Within HSE06+D3, SbH4Br (space group P4/nmm) is found to have a volume of 15.3 Å³/atom.
K2CuVS4 (space group Fddd) was studied in r²SCAN+rVV10 (remark: doubtful: it includes the strain energy of another functional's geometry), where its energy of formation equals -1.25 eV/atom.
MnNi5P (space group P4/mmm) was studied in DFT-r2SCAN, where its lattice constant a equals 3.567 Å and its lattice constant c equals 6.247 Å.
Within DFT-PBEsol, a neutral native palladium interstitial in CaPd4Al6 (space group P-6m2) (33-atom cell) is found to have a density of states within about 0.4 eV of the Fermi level of 0.337 states/eV per atom.
Within HSE12s, a (001) film of Ni3GeSi2 (about 8 Å thick ({101} on the underlying tetragonal axes), with Pt for the outermost Ni) is found to have a work function of 4.93 eV.
Within MACE-MPA-0 (machine-learned potential), BaMgAu (space group P-62m) is found to have an elastic constant C11 of 24.14 GPa, an elastic constant C12 of 33.17 GPa, an elastic constant C13 of 27.07 GPa, an elastic constant C33 of 56.52 GPa and an elastic constant C44 of 26.35 GPa.
A neutral vacancy on the potassium sublattice (4-fold site) in K3TcC4N4O2 (space group P-1) (28-atom cell) was studied in PBE0, where its calculated widest gap near the Fermi level equals 2.858 eV, its calculated gap between filled and empty levels equals 0.000 eV, its net spin moment of the cell equals 1 μB and its largest spin moment on one atom equals 0.218 μB.
Sn substituting for Si in Mn3Si (space group Fm-3m) (1 in 8) was studied in EV93 (remark: doubtful: the result may owe much to the strain of another method's geometry), where its density of states within about 0.4 eV of the Fermi level equals 0.685 states/eV per atom, its spin polarisation near the Fermi level equals 90.00 % and its largest spin moment on one atom equals 2.855 μB.
The (100) surface of SrPt2GaAl (space group I-4m2) (4.2 Å film) was studied in DFT-HSE06 (remark: doubtful), where its work function equals 3.33 eV.
Within DFT-HSE06, zirconium at the titanium position (next to 6 N) in Ti8Si2C3N3 (space group P-3m1) (12.5% Zr) is found to have a density of states within about 0.4 eV of the Fermi level of 0.237 states/eV per atom.
Within HSEsol, ZrTi2C3 (space group I4/mmm) is found to have a density of states within about 0.2 eV of the Fermi level of 0.099 states/eV per atom.
Within HISS, the (010) surface plane of Ag2Cu7Al3 (space group Imm2) (16.6 Å film) is found to have a calculated band gap of 0.00 eV.
When ZnSiO3 (phase not stated) is measured, the formation enthalpy is -2.555 eV/atom (298 K). Within MACE-MPA-0 (machine-learned potential), zinc metasilicate (space group Pnma) is found to have an energy of formation of -2.14 eV/atom.
Within HISS, neutral antisite lithium on the iron sublattice (site 3 of 3) in Li4NbFe3O12 (space group P2) (40-atom cell) (remark: not the ground state; doubtful) is found to have a calculated widest gap near the Fermi level of 1.627 eV.
Within DFT (LDA), a neutral Ge vacancy (next to 2 Ge, 2 Mo and 2 Ti) in TiMo3Ge7Si (space group Pm) (24-atom cell, from the pure elements) is found to have a defect formation energy of 2.87 eV.
CaZnTeO5 (space group C2/c) was studied in BEEF-vdW, where its hole mass (harmonic mean over directions) equals 2.091 m_e.
B4AlSb3As2 (space group Imm2) was studied in BEEF-vdW, where its volume equals 18.6 Å³/atom.
ZnHgAs4 (space group F222) was studied in r²SCAN+D3(BJ), where its density of states within about 0.4 eV of the Fermi level equals 0.099 states/eV per atom.
The (100) surface plane of CaO3 (space group Aea2) (11.3 Å film) was studied in optB88-vdW (remark: doubtful: it includes the strain energy of another functional's geometry), where its surface energy equals 0.84 J/m2.
Within DFT-r2SCAN, zirconium at the yttrium position in Y2PtCu4Ga3 (space group P-4m2) (1 in 8) is found to have a substitution energy of 0.89 eV.
Within SevenNet-l3i5 (machine-learned potential), neutral antisite indium on the gallium sublattice (site 1 of 3) in InGa5P6 (space group P2) (24-atom cell, from the pure elements) is found to have a defect formation energy of 0.51 eV.
Within MGGAC, K3NaAu2As2 (space group Pm) is found to have a calculated band gap of 1.26 eV.
Within DFT-PBEsol, UCrC2 (space group Pnma) is found to have a density of states within about 0.4 eV of the Fermi level of 0.959 states/eV per atom.
Within DFT-r2SCAN, barium at the strontium position in strontium iron rhenium oxide (space group I4/m) (1 in 6) (remark: doubtful) is found to have a density of states within about 0.4 eV of the Fermi level of 0.221 states/eV per atom, a spin polarisation near the Fermi level of -99.46 %, a net spin moment of the cell of 9 μB and a largest spin moment on one atom of 3.847 μB.
The (001) surface plane of CoNi2 (space group I41/amd) (10.3 Å film) was studied in DFT-r2SCAN, where its net moment equals 1.15 μB/atom.
The (001) surface plane of MgAgF4 (space group P21/c) (10.8 Å film) was studied in DFT-HSE06, where its calculated band gap equals 0.00 eV.
Within DFT-r2SCAN, the (001) surface plane of TiVSi4 (space group C2/m) (14.2 Å film) is found to have a surface energy of 1.37 J/m2.
LaRu2Sb2 (space group Fmmm) was studied in DFT-PBEsol (remark: doubtful: it relaxed to a cell whose proportions differ from the given one's by over 8%), where its volume equals 21.5 Å³/atom.
Selenium at the phosphorus position in Ni8In2P (space group P4/mmm) (1 in 4) was studied in SG4 (remark: doubtful: it includes the strain energy of another functional's geometry), where its substitution energy equals 1.59 eV.
Within DFT-r2SCAN, Ru2Ni3Al5 (space group Cmmm) is found to have a density of states within about 0.4 eV of the Fermi level of 0.413 states/eV per atom.
Within DFT-r2SCAN, a (110) film of La2AuGe (about 10 Å thick (on the ordered crystal's own axes), with Ce for the outermost La) (remark: doubtful) is found to have a work function of 2.86 eV.
Mg3Cd5Si4 (space group P-43m) was studied in DFT-r2SCAN (remark: doubtful), where its refractive index at 589 nm equals 5.370 and its refractive index at 193 nm equals 0.512.